{"compound": "individual Mn adatom on Cu(111) at +1.5% (tensile) in-plane biaxial strain", "method": "r2SCAN+rVV10", "nearest-neighbour distance to Cu at the saddle point for the most facile hop [Å]": 2.41, "z_TS − z_top(clean) for the lowest-barrier hop [Å]": 1.93, "Bader partial charge at the lowest-barrier hop's transition state [e]": 0.57, "absolute Hirshfeld spin moment of the adatom at the saddle point of the easiest hop [Bohr magnetons]": 4.87}